Computed values

| Formula | Symmetry | Functional | Result |
|---|---|---|---|
| orthorhombic SrCaCuGe₂Si | Fmmm | DFT (r2SCAN) | bare plasma frequency ωpl 1.96 eV; root-mean-square Fermi velocity 4.60 ×10⁵ m/s; product of electrical resistivity ρ and carrier mean free path λ 60.7 ×10⁻¹⁶ Ω m²; minimum plasma energy ħω_p 1.47 eV; highest plasma frequency ωp in any direction 2.33 eV; figure of merit ρλ along the optimal transport axis 42.9 ×10⁻¹⁶ Ω m² |
| BaAg2Ga | R-3m | DFT (r2SCAN) | bare plasma frequency ωpl 5.02 eV; root-mean-square Fermi velocity 7.21 ×10⁵ m/s; product of electrical resistivity ρ and carrier mean free path λ 16.1 ×10⁻¹⁶ Ω m²; minimum plasma energy ħω_p 1.80 eV; highest plasma frequency ωp in any direction 6.02 eV; figure of merit ρλ along the optimal transport axis 11.5 ×10⁻¹⁶ Ω m² |
| Ti4GaC2Sb | P-6m2 | DFT (r2SCAN) | bare plasma frequency ωpl 3.88 eV; root-mean-square Fermi velocity 4.78 ×10⁵ m/s; product of electrical resistivity ρ and carrier mean free path λ 16.1 ×10⁻¹⁶ Ω m²; minimum plasma energy ħω_p 1.81 eV; highest plasma frequency ωp in any direction 4.57 eV; figure of merit ρλ along the optimal transport axis 11.7 ×10⁻¹⁶ Ω m² |
| monoclinic Dy₅S₇ | C2/m | DFT (r2SCAN) | bare plasma frequency ωpl 2.21 eV; root-mean-square Fermi velocity 6.20 ×10⁵ m/s; product of electrical resistivity ρ and carrier mean free path λ 63.9 ×10⁻¹⁶ Ω m²; minimum plasma energy ħω_p 0.97 eV; highest plasma frequency ωp in any direction 3.36 eV; figure of merit ρλ along the optimal transport axis 28.4 ×10⁻¹⁶ Ω m² |
| orthorhombic ErOsB₄ | Pbam | DFT (r2SCAN) | bare plasma frequency ωpl 2.98 eV; root-mean-square Fermi velocity 5.00 ×10⁵ m/s; product of electrical resistivity ρ and carrier mean free path λ 29.5 ×10⁻¹⁶ Ω m²; minimum plasma energy ħω_p 2.70 eV; highest plasma frequency ωp in any direction 3.12 eV; figure of merit ρλ along the optimal transport axis 25.8 ×10⁻¹⁶ Ω m² |
| orthorhombic Sr₂ZnIn₃ | Pmm2 | DFT (r2SCAN) | bare plasma frequency ωpl 4.57 eV; root-mean-square Fermi velocity 7.79 ×10⁵ m/s; product of electrical resistivity ρ and carrier mean free path λ 19.5 ×10⁻¹⁶ Ω m²; minimum plasma energy ħω_p 2.96 eV; highest plasma frequency ωp in any direction 6.68 eV; figure of merit ρλ along the optimal transport axis 9.68 ×10⁻¹⁶ Ω m² |
| tetragonal TiTa₂Rh | P4mm | DFT (r2SCAN) | bare plasma frequency ωpl 5.10 eV; root-mean-square Fermi velocity 5.48 ×10⁵ m/s; product of electrical resistivity ρ and carrier mean free path λ 11.0 ×10⁻¹⁶ Ω m²; minimum plasma energy ħω_p 3.59 eV; highest plasma frequency ωp in any direction 5.70 eV; figure of merit ρλ along the optimal transport axis 8.88 ×10⁻¹⁶ Ω m² |
| orthorhombic CaNiAl | Pbcm | DFT (r2SCAN) | bare plasma frequency ωpl 3.49 eV; root-mean-square Fermi velocity 4.67 ×10⁵ m/s; product of electrical resistivity ρ and carrier mean free path λ 20.4 ×10⁻¹⁶ Ω m²; minimum plasma energy ħω_p 2.19 eV; highest plasma frequency ωp in any direction 4.64 eV; figure of merit ρλ along the optimal transport axis 12.9 ×10⁻¹⁶ Ω m² |
| orthorhombic CaAg₂GaAl | Imm2 | DFT (r2SCAN) | bare plasma frequency ωpl 5.98 eV; root-mean-square Fermi velocity 7.37 ×10⁵ m/s; product of electrical resistivity ρ and carrier mean free path λ 11.4 ×10⁻¹⁶ Ω m²; minimum plasma energy ħω_p 5.65 eV; highest plasma frequency ωp in any direction 6.22 eV; figure of merit ρλ along the optimal transport axis 11.1 ×10⁻¹⁶ Ω m² |
| tetragonal Hf₂N | P4₂/mnm | DFT (r2SCAN) | bare plasma frequency ωpl 4.20 eV; root-mean-square Fermi velocity 5.11 ×10⁵ m/s; product of electrical resistivity ρ and carrier mean free path λ 14.6 ×10⁻¹⁶ Ω m²; minimum plasma energy ħω_p 3.26 eV; highest plasma frequency ωp in any direction 5.64 eV; figure of merit ρλ along the optimal transport axis 8.16 ×10⁻¹⁶ Ω m² |
| orthorhombic ScTi₃ | Pmmn | DFT (r2SCAN) | bare plasma frequency ωpl 2.61 eV; root-mean-square Fermi velocity 2.38 ×10⁵ m/s; product of electrical resistivity ρ and carrier mean free path λ 18.4 ×10⁻¹⁶ Ω m²; minimum plasma energy ħω_p 2.38 eV; highest plasma frequency ωp in any direction 2.76 eV; figure of merit ρλ along the optimal transport axis 17.7 ×10⁻¹⁶ Ω m² |
| cubic CaNi₄Ag | F4̄3m | DFT (r2SCAN) | bare plasma frequency ωpl 3.53 eV; root-mean-square Fermi velocity 3.11 ×10⁵ m/s; product of electrical resistivity ρ and carrier mean free path λ 13.5 ×10⁻¹⁶ Ω m²; degree of spin polarization of the current -1 % |
| Nb3Co4Ga2 | P-3m1 | DFT (r2SCAN) | bare plasma frequency ωpl 2.10 eV; root-mean-square Fermi velocity 2.35 ×10⁵ m/s; product of electrical resistivity ρ and carrier mean free path λ 28.3 ×10⁻¹⁶ Ω m²; minimum plasma energy ħω_p 2.03 eV; highest plasma frequency ωp in any direction 2.23 eV; figure of merit ρλ along the optimal transport axis 26.3 ×10⁻¹⁶ Ω m² |
| tetragonal ZrPt₆Zn | P4/mmm | DFT (r2SCAN) | bare plasma frequency ωpl 4.38 eV; root-mean-square Fermi velocity 4.11 ×10⁵ m/s; product of electrical resistivity ρ and carrier mean free path λ 11.7 ×10⁻¹⁶ Ω m²; minimum plasma energy ħω_p 4.01 eV; highest plasma frequency ωp in any direction 4.55 eV; figure of merit ρλ along the optimal transport axis 11.1 ×10⁻¹⁶ Ω m² |
| orthorhombic Y₂Co₃Ge₅ | Ibam | DFT (r2SCAN) | bare plasma frequency ωpl 2.67 eV; root-mean-square Fermi velocity 3.04 ×10⁵ m/s; product of electrical resistivity ρ and carrier mean free path λ 23.0 ×10⁻¹⁶ Ω m²; minimum plasma energy ħω_p 2.50 eV; highest plasma frequency ωp in any direction 2.80 eV; figure of merit ρλ along the optimal transport axis 22.2 ×10⁻¹⁶ Ω m² |
| rhombohedral SrAuAl₄Ge₂ | R3̄m | DFT (r2SCAN) | bare plasma frequency ωpl 3.34 eV; root-mean-square Fermi velocity 7.50 ×10⁵ m/s; product of electrical resistivity ρ and carrier mean free path λ 34.7 ×10⁻¹⁶ Ω m²; minimum plasma energy ħω_p 2.65 eV; highest plasma frequency ωp in any direction 3.64 eV; figure of merit ρλ along the optimal transport axis 28.8 ×10⁻¹⁶ Ω m² |
| triclinic Sc₃Fe₂Ge₄ | P1̄ | DFT (r2SCAN) | bare plasma frequency ωpl 1.89 eV; root-mean-square Fermi velocity 2.43 ×10⁵ m/s; product of electrical resistivity ρ and carrier mean free path λ 35.3 ×10⁻¹⁶ Ω m²; minimum plasma energy ħω_p 1.67 eV; highest plasma frequency ωp in any direction 2.11 eV; figure of merit ρλ along the optimal transport axis 29.4 ×10⁻¹⁶ Ω m² |
| monoclinic Ca₃Au₃Zn | C2/m | DFT (r2SCAN) | bare plasma frequency ωpl 3.55 eV; root-mean-square Fermi velocity 4.96 ×10⁵ m/s; product of electrical resistivity ρ and carrier mean free path λ 21.1 ×10⁻¹⁶ Ω m²; minimum plasma energy ħω_p 2.93 eV; highest plasma frequency ωp in any direction 3.84 eV; figure of merit ρλ along the optimal transport axis 17.9 ×10⁻¹⁶ Ω m² |
| tetragonal Mg₂RhAu | P4/mmm | DFT (r2SCAN) | bare plasma frequency ωpl 5.30 eV; root-mean-square Fermi velocity 8.12 ×10⁵ m/s; product of electrical resistivity ρ and carrier mean free path λ 15.4 ×10⁻¹⁶ Ω m²; minimum plasma energy ħω_p 5.21 eV; highest plasma frequency ωp in any direction 5.35 eV; figure of merit ρλ along the optimal transport axis 14.9 ×10⁻¹⁶ Ω m² |
| cubic Sc₄Fe₇Ge₆ | Im3̄m | DFT (r2SCAN) | bare plasma frequency ωpl 2.45 eV; root-mean-square Fermi velocity 2.38 ×10⁵ m/s; product of electrical resistivity ρ and carrier mean free path λ 22.2 ×10⁻¹⁶ Ω m²; degree of spin polarization of the current 31 % |
| YCo4Si2 | P42/mnm | DFT (r2SCAN) | bare plasma frequency ωpl 3.13 eV; root-mean-square Fermi velocity 2.73 ×10⁵ m/s; product of electrical resistivity ρ and carrier mean free path λ 16.0 ×10⁻¹⁶ Ω m²; minimum plasma energy ħω_p 2.91 eV; highest plasma frequency ωp in any direction 3.52 eV; figure of merit ρλ along the optimal transport axis 13.3 ×10⁻¹⁶ Ω m² |
| hexagonal ZrSnS₂ | P6₃/mmc | DFT (r2SCAN) | bare plasma frequency ωpl 4.06 eV; root-mean-square Fermi velocity 6.69 ×10⁵ m/s; product of electrical resistivity ρ and carrier mean free path λ 22.4 ×10⁻¹⁶ Ω m²; minimum plasma energy ħω_p 2.41 eV; highest plasma frequency ωp in any direction 4.67 eV; figure of merit ρλ along the optimal transport axis 17.1 ×10⁻¹⁶ Ω m² |
| BaScV2O8 | P-3m1 | DFT (r2SCAN) | bare plasma frequency ωpl 1.09 eV; root-mean-square Fermi velocity 1.30 ×10⁵ m/s; product of electrical resistivity ρ and carrier mean free path λ 56.9 ×10⁻¹⁶ Ω m²; minimum plasma energy ħω_p 0.79 eV; highest plasma frequency ωp in any direction 1.21 eV; figure of merit ρλ along the optimal transport axis 47.6 ×10⁻¹⁶ Ω m² |
| cubic MgRhPdSn | F4̄3m | DFT (r2SCAN) | bare plasma frequency ωpl 6.35 eV; root-mean-square Fermi velocity 6.80 ×10⁵ m/s; product of electrical resistivity ρ and carrier mean free path λ 8.83 ×10⁻¹⁶ Ω m² |
| orthorhombic Sc₂HfRh₃Ge₃ | Amm2 | DFT (r2SCAN) | bare plasma frequency ωpl 3.89 eV; root-mean-square Fermi velocity 4.57 ×10⁵ m/s; product of electrical resistivity ρ and carrier mean free path λ 15.7 ×10⁻¹⁶ Ω m²; minimum plasma energy ħω_p 1.84 eV; highest plasma frequency ωp in any direction 6.10 eV; figure of merit ρλ along the optimal transport axis 6.82 ×10⁻¹⁶ Ω m² |
| monoclinic SnTeSe₄ | P2/m | r2SCAN+rVV10 | bare plasma frequency ωpl 0.44 eV; root-mean-square Fermi velocity 2.27 ×10⁵ m/s; product of electrical resistivity ρ and carrier mean free path λ 632 ×10⁻¹⁶ Ω m²; minimum plasma energy ħω_p 0.37 eV; highest plasma frequency ωp in any direction 0.52 eV; figure of merit ρλ along the optimal transport axis 469 ×10⁻¹⁶ Ω m² |
| monoclinic CaMnCoAs₂ | Cm | DFT (r2SCAN) | bare plasma frequency ωpl 1.99 eV; root-mean-square Fermi velocity 3.08 ×10⁵ m/s; product of electrical resistivity ρ and carrier mean free path λ 40.6 ×10⁻¹⁶ Ω m²; minimum plasma energy ħω_p 1.22 eV; highest plasma frequency ωp in any direction 2.66 eV; figure of merit ρλ along the optimal transport axis 26.3 ×10⁻¹⁶ Ω m² |
| Mn4AlSiC2 | P-6m2 | DFT (r2SCAN) | bare plasma frequency ωpl 2.94 eV; root-mean-square Fermi velocity 3.01 ×10⁵ m/s; product of electrical resistivity ρ and carrier mean free path λ 19.2 ×10⁻¹⁶ Ω m²; minimum plasma energy ħω_p 2.28 eV; highest plasma frequency ωp in any direction 3.21 eV; figure of merit ρλ along the optimal transport axis 16.3 ×10⁻¹⁶ Ω m² |
| CoZr3S6 | R-3 | DFT (r2SCAN) | bare plasma frequency ωpl 2.29 eV; root-mean-square Fermi velocity 3.35 ×10⁵ m/s; product of electrical resistivity ρ and carrier mean free path λ 33.9 ×10⁻¹⁶ Ω m²; minimum plasma energy ħω_p 1.18 eV; highest plasma frequency ωp in any direction 2.68 eV; figure of merit ρλ along the optimal transport axis 25.3 ×10⁻¹⁶ Ω m² |
| monoclinic Na₂MnV₂S₆ | C2/m | DFT (r2SCAN) | bare plasma frequency ωpl 0.52 eV; root-mean-square Fermi velocity 0.99 ×10⁵ m/s; product of electrical resistivity ρ and carrier mean free path λ 203 ×10⁻¹⁶ Ω m²; minimum plasma energy ħω_p 0.25 eV; highest plasma frequency ωp in any direction 0.73 eV; figure of merit ρλ along the optimal transport axis 115 ×10⁻¹⁶ Ω m² |
| AlB2-type GdSi₂ | - | DFT (r2SCAN) | bare plasma frequency ωpl 4.80 eV; root-mean-square Fermi velocity 7.24 ×10⁵ m/s; product of electrical resistivity ρ and carrier mean free path λ 16.5 ×10⁻¹⁶ Ω m²; minimum plasma energy ħω_p 3.40 eV; highest plasma frequency ωp in any direction 5.36 eV; figure of merit ρλ along the optimal transport axis 13.5 ×10⁻¹⁶ Ω m² |
| orthorhombic CaY₅Zn₆ | Cmmm | DFT (r2SCAN) | bare plasma frequency ωpl 3.77 eV; root-mean-square Fermi velocity 4.16 ×10⁵ m/s; product of electrical resistivity ρ and carrier mean free path λ 15.1 ×10⁻¹⁶ Ω m²; minimum plasma energy ħω_p 3.35 eV; highest plasma frequency ωp in any direction 3.98 eV; figure of merit ρλ along the optimal transport axis 13.6 ×10⁻¹⁶ Ω m² |